Computed values

Crystal, Space group, Case, Method, Result, observed
BiPt₄Sc₄Sb₃, "P-43m, no. 215", -, the RPA on the bulk modulus (on r2SCAN's orbitals), bulk modulus K calculated within the RPA 125 GPa, -
AlP₃O₆F₆, "R-3, no. 148", spin polarization neglected, r2SCAN+rVV10, heat of formation -2.83 eV atom⁻¹, -
marcasite-type nickel diselenide, -, -, r2SCAN+rVV10, density 6.53 g/cm^3; energy above the convex hull of competing phases 8 meV atom⁻¹; energy of cohesion 3.78 eV atom⁻¹, "density 6.72 g/cm³ (kullerudite, calculated from cell, X-ray)"
GaNbMoO7, Pna21, -, r2SCAN+rVV10, magnetic moment per atom 0.00 Bohr magnetons per atom, -